{"formula": "Y2ScAg3O6", "sg": "C2/m", "xc": "DFT-r2SCAN", "highest zone-centre vibration of the computed cell [cm⁻¹]": 620.2}
{"formula": "Co4Ni4As3P", "sg": "I4mm", "xc": "DFT-PBEsol", "highest zone-centre vibration of the computed cell [cm⁻¹]": 449.3, "energy of mixing from CoNiP and CoNiAs in the P4/nmm structure [meV/atom]": 6.844}
{"formula": "CsRbSrSe2O8", "sg": "R3m", "xc": "DFT-r2SCAN", "highest zone-centre vibration of the computed cell [cm⁻¹]": 909.9}
{"formula": "Ca3SiS", "sg": "Imma", "xc": "DFT-PBEsol", "highest zone-centre vibration of the computed cell [cm⁻¹]": 345.6}
{"formula": "TaMo5", "sg": "P-1", "xc": "PET-MAD-S 1.6 (machine-learned potential)", "highest zone-centre vibration of the computed cell [cm⁻¹]": 220.6}
{"formula": "Cs4Ca2Te3S", "sg": "Cm", "xc": "PET-OMat-S (machine-learned potential)", "highest zone-centre vibration of the computed cell [cm⁻¹]": 266.6, "energy of mixing from Cs2CaTe2 and Cs2CaS2 in the Ibam structure [meV/atom]": 3.387}
{"formula": "TiSnO4", "sg": "I-4m2", "xc": "DFT-r2SCAN", "highest zone-centre vibration of the computed cell [cm⁻¹]": 815.2, "energy of mixing from TiO2 and SnO2 in the I41/amd structure [meV/atom]": 37.95}
{"formula": "In6PSb5", "sg": "C222", "xc": "DFT-r2SCAN", "highest zone-centre vibration of the computed cell [cm⁻¹]": 285.2}
{"formula": "Zn3In3AsP2Te3", "sg": "Cm", "xc": "DFT-HSE06", "highest zone-centre vibration of the computed cell [cm⁻¹]": 329.2, "energy of mixing from ZnInAsTe and ZnInPTe in the R3m structure [meV/atom]": 0.073}
{"formula": "magnesium germanium nitride (MgGeN2)", "sg": "R-3m", "xc": "DFT-PBEsol", "highest zone-centre vibration of the computed cell [cm⁻¹]": 670.9}
{"formula": "Ag2SiTe3", "sg": "Cm", "xc": "SevenNet-l3i5 (machine-learned potential)", "highest zone-centre vibration of the computed cell [cm⁻¹]": 359.9}
{"formula": "cobalt digermanide (CoGe2)", "sg": "Fm-3m", "xc": "SevenNet-0 (machine-learned potential)", "highest zone-centre vibration of the computed cell [cm⁻¹]": 218.0}